At the r²SCAN ΔSCF on r²SCAN+rVV10 geometries level, a C atom (in C2H6Ga; bonded to 3 H and Ga; one of 2 alike) of reacted GaMe3 (split into C2H6BrGa (with Br from the slab, with no bond to the surface) and CH3 (on Si)) on Br-terminated Si(100)-(2×1) (one Br per dimer atom) (surface concentration Γ = 0.85 nm⁻²) (remark: its lab check passed, but had no case like this; other products may be lower) shows a core-level C 1s binding energy (from the vacuum level of the adsorbate-free surface, calibrated to one measured line) of 289.06 eV. At the r²SCAN ΔSCF on r²SCAN+rVV10 geometries level, a C atom (in a molecule with no bond to the surface; bonded to 3 H and O) of intact adsorbed Hf(MeCp)2Me(OMe) on (0001) face of beta-Si3N4 bearing 6.0 NH2 and 6.0 NH species per square nanometre (surface concentration Γ = 0.67 nm⁻²) (remark: its lab check passed, but had no case like this) shows a core-level C 1s binding energy (from the vacuum level of the adsorbate-free surface, calibrated to one measured line) of 290.40 eV. At the PBEsol ΔSCF on r²SCAN+rVV10 geometries level, a C atom (in C2H5Zn; bonded to 2 H, C and Zn) of the adsorbed product of the step O-H* + ZnEt2 → O-ZnEt* + C2H6 on (-111)-oriented monoclinic ZrO2 with a hydroxylated surface holding 2.3 terminal OH, 2.3 bridged OH and 2.3 H2O per square nanometre (surface concentration Γ = 0.75 nm⁻²) (remark: its lab check passed, but had no case like this; the product may have lower forms) shows a core-level C 1s binding energy (from the vacuum level of the adsorbate-free surface, calibrated to one measured line) of 288.62 eV. According to HSE06 ΔSCF on r²SCAN+rVV10 geometries, a C atom (bonded to H, N and 2 C; one of 2 alike) of intact adsorbed SiH3(NiPr2) on fluorinated monoclinic HfO2(-111), with 18.3 F per nm² (coverage 0.76 per nm²) (remark: its lab check passed, but had no case like this; the surface is metastable, as it has a lower form; a bond of the surface opens) has a core-level C 1s binding energy (from the vacuum level of the adsorbate-free surface, calibrated to one measured line) of 291.42 eV. At the HSE06 ΔSCF on r²SCAN+rVV10 geometries level, a C atom (bonded to 2 C and Co, and to Ge of the surface) of intact adsorbed dicobalt hexacarbonyl tert-butylacetylene on bare (100)-oriented germanium surface with asymmetric dimers in a primitive (2×2) pattern (surface concentration Γ = 0.78 nm⁻²) (remark: its lab check passed, but had no case like this; partly dissociated, with a bond stretched by over 18%) shows a core-level C 1s binding energy (from the vacuum level of the adsorbate-free surface, calibrated to one measured line) of 288.70 eV. According to HSE06 ΔSCF on r²SCAN+rVV10 geometries, a C atom (in C10H10O3Y; bonded to H, 2 C and Y; C-C 1.40 Å, C-Y 2.64 Å) of the adsorbed product of the step O-Y(C5H5)2* + O3 → O-Y(C5H5)(C5H5O3)* (earlier: YCp3 binds at O-H and loses Cp as CpH) on low-cristobalite SiO2 (101) facet terminated by single silanols at 4.9/nm² (surface concentration Γ = 0.61 nm⁻²) (remark: its lab check passed, but had no case like this; the product may have lower forms) has a core-level C 1s binding energy (from the vacuum level of the adsorbate-free surface, calibrated to one measured line) of 290.51 eV. At the HSE06 ΔSCF on r²SCAN+rVV10 geometries level, a C atom (bonded to N and 3 C) of intact adsorbed Ta(NtBu)(NEt2)3 on bare α-Al2O3(0001) (coverage 0.73 per nm²) (remark: its lab check passed, but had no case like this; partly dissociated, with a bond stretched by over 18%) shows a core-level C 1s binding energy (from the vacuum level of the adsorbate-free surface, calibrated to one measured line) of 291.58 eV. At the r²SCAN ΔSCF on r²SCAN+rVV10 geometries level, a C atom (bonded to 2 H, N and C) of intact adsorbed BuNH2 on surface-hydroxylated anatase TiO2(001) (4.7 OH_t/nm²) (surface concentration Γ = 0.78 nm⁻²) (remark: the real surface's full reconstruction is left out; at best metastable, as a reacted form is lower) shows a core-level C 1s binding energy (from the vacuum level of the adsorbate-free surface, calibrated to one measured line) of 291.42 eV. At the PBEsol ΔSCF on r²SCAN+rVV10 geometries level, a C atom (in C8H20N2Si; bonded to N and 3 C; C-N 1.47 Å, C-C 1.53 Å) of reacted SiH2(NHtBu)2 (split into C8H20N2Si (on O and Ru) and 2 × H (on Ru)) on Ru(0001) slab with an ordered (2×2) overlayer of O adatoms in threefold hcp positions (¼ monolayer) (surface concentration Γ = 0.57 nm⁻²) (remark: its lab check passed, but had no case like this; other products may be lower) shows a core-level C 1s binding energy (from the Fermi level, calibrated to one measured line) of 285.86 eV. According to HSE06 ΔSCF on r²SCAN+rVV10 geometries, a C atom (bonded to O and Mo; C-O 1.14 Å, C-Mo 2.06 Å; one of 2 alike) of intact adsorbed Mo(CO)6 on bare, unpassivated (10-10) AlN (surface concentration Γ = 1.08 nm⁻²) (remark: its lab check passed, but had no case like this; a bond of the surface opens) has a core-level C 1s binding energy (from the vacuum level of the adsorbate-free surface, calibrated to one measured line) of 291.04 eV. At the r²SCAN ΔSCF on r²SCAN+rVV10 geometries level, a C atom (bonded to O and Ru, and to Ti of the surface; one of 2 alike) of intact adsorbed RuCpEt(CO)2 on bare, unpassivated (100) TiN (surface concentration Γ = 0.86 nm⁻²) (remark: its lab check passed, but had no case like this) shows a core-level C 1s binding energy (from the Fermi level, calibrated to one measured line) of 285.41 eV. According to r²SCAN ΔSCF on r²SCAN+rVV10 geometries, a C atom (bonded to 3 H and S) of intact adsorbed MeSO3H on bare W(110) surface (surface concentration Γ = 0.88 nm⁻²) (remark: its lab check passed, but had no case like this; at best metastable, as a reacted form is lower) has a core-level C 1s binding energy (from the Fermi level, calibrated to one measured line) of 285.86 eV.